Simulation summary

| formula | space group | system | theory | result |
|---|---|---|---|---|
| NpTl2O2F4 | C2/m | - | HSE06 | sizes of the largest moments within atomic spheres (Np) 0.82 μB |
| NiAuSb | F-43m | - | HSE06 | calculated band gap 0.0 eV |
| Pd5CuGe | C2/c | - | r2SCAN | unscreened plasma energy of free electrons 3.94 eV; least unscreened plasma energy over polarisations 3.39 eV; plasmonic quality −ε1/ε2 at 633 nm 0.40; sunlight absorbed by an opaque piece 35 %; daylight through a 10 nm film 23 %; width of hyperbolic range 0.00 eV |
| PdRhCa | Imma | - | r2SCAN | mean Bader charge (Ca) 1.36 e; mean Bader charge (Rh) -0.69 e; mean Bader charge (Pd) -0.67 e |
| VW3Mo2 | Cmmm | - | r2SCAN | resistivity times mean free path along worst axis 9.62 ×10⁻¹⁶ Ω m² |
| CaHfRu6B4 | Pmmm | - | r2SCAN | width of hyperbolic range 0.00 eV; mean interband ε2 from 800 to 2500 nm 48 |
| IrCoMnNb | Pmmm | - | r2SCAN | electrons per atom (filled shells, Ir 5d) 8.0; band centre from the Fermi level (filled shells, Ir 5d) -3.98 eV |
| La2Ni4AsP3 | P-4m2 | - | r2SCAN | plasma frequency 3.66 eV; rms Fermi velocity 4.70 ×10⁵ m/s; resistivity times mean free path 18.3 ×10⁻¹⁶ Ω m²; lowest plasma frequency 2.60 eV; highest plasma frequency 4.09 eV; resistivity times mean free path along best axis 14.4 ×10⁻¹⁶ Ω m² |
| CsPdP2O7 | C2 | - | r2SCAN | magnetic moment 0.0 μB/atom |
| ReCoO4 | Cmmm | - | r2SCAN+U shifted to the HSE06 gap | refractive index at long wavelengths 2.71; electronic permittivity 7.33; refractive index at 589 nm 3.09; birefringence at long wavelengths 0.747; birefringence at 589 nm 0.999; onset of direct absorption at 1 per μm 2.29 eV |
| Ac2OsO6 | P21/c | 189Os Mössbauer spectrum | r2SCAN | isomer shift against a source of ¹⁸⁹Ir (Os) -1.02 mm/s |
| ordered Rh2ZnIn0.5Ga0.5 | P4/mmm | - | r2SCAN | reflectance (450 nm) 49 %; reflectance (550 nm) 53 %; reflectance (633 nm) 50 %; reflectance (650 nm) 50 % |